DFT results

## monoclinic TiWNi4 [No. 12], +2% biaxial strain in the (010) plane
MACE-MPA-0 (machine-learned potential) results
average volume per atom: 12.7 A^3/atom

## T2-V5B2Si, +2% biaxial strain in the (001) plane, other dimensions held
r2SCAN results
average nearest-neighbor distance ⟨dNN⟩: 2.207 Å
shortest V–neighbor distance in the first coordination shell: 2.248 Å
maximum distance from V to its first-shell neighbors: 2.677 Å

## monoclinic Li2AsPS6 [No. 8], +2% biaxial strain in the (100) plane
r2SCAN results
maximum distance from As to its first-shell neighbors: 2.265 Å
perpendicular strain ε⊥ along the (100) normal: -0.706 %

## hexagonal ReRu9 [No. 187], +0.5% biaxial strain in the (0001) plane
LDA results
unit-cell parameter a: 2.693 Å
c: 21.07 Å
calculated density: 13.76 g/cm^3
average nearest-neighbor distance ⟨dNN⟩: 2.614 Å
shortest Re–neighbor distance in the first coordination shell: 2.639 Å
maximum distance from Re to its first-shell neighbors: 2.693 Å

## WRh3 [P63/mmc]
r2SCAN results
N(E) within ~0.2 eV of EF: 0.745 states/eV per atom

## AgCu3Ni2Sn2 [Pm]
PBE results
remark: doubtful: it includes the strain energy of another functional's geometry
formation energy from the elements: 0.00 eV atom⁻¹

## tetragonal Ba2SnPbO6 [No. 123], -3% biaxial strain in the (100) plane, other dimensions held
PBEsol results
average nearest-neighbor distance ⟨dNN⟩: 2.197 Å
shortest Ba–neighbor distance in the first coordination shell: 2.857 Å
maximum distance from Ba to its first-shell neighbors: 2.953 Å

## monoclinic AuScCl4 [No. 12], at 3 GPa
PET-MAD-S 1.6+D3(BJ) (machine-learned potential) results
remark: without LO-TO splitting
top zone-centre optical mode: 336 cm^-1

## rhombohedral Ga2TeSe [No. 160], -1.2% biaxial strain in the (0001) plane
rev-vdW-DF2 results
remark: without LO-TO splitting
top zone-centre optical mode: 286 cm^-1

## SnSe [P42/mmc], on the lattice of PtSe
LDA results
remark: doubtful
N(E) within ~0.2 eV of EF: 0.477 states/eV per atom

## rhombohedral Nb2CN [No. 166]
r2SCAN results
N(E) within ~0.4 eV of EF: 0.296 states/eV per atom

## trigonal HfSnS3Se [No. 156]
PBE+D3(BJ) results
calculated density: 5.713 g/cm^3
average nearest-neighbor distance ⟨dNN⟩: 2.586 Å
unit-cell parameter a: 3.673 Å
c: 11.75 Å
Hf-site bond length averaged over the 6 nearest neighbours: 2.557 Å

## orthorhombic Hf3TiVN5 [No. 44], +2% uniaxial strain along [010]
PBE results
remark: doubtful
average volume per atom: 10.9 A^3/atom

## monoclinic Sc3InGa2N6 [No. 12], C2/m order with 53% unlike pairs
r2SCAN results
energy relative to the ordered C2 structure: -1.067 meV/atom

## NbW2Ta [P2/m]
PBE results
N(E) within ~0.2 eV of EF: 0.740 states/eV per atom
mean magnitude of the group velocity on the Fermi surface: 5.443 10⁵ m/s

## orthorhombic Ga3PAsSb [No. 44], +1.2% uniaxial strain along [001]
PET-MAD-S 1.6 (machine-learned potential) results
average volume per atom: 23.9 A^3/atom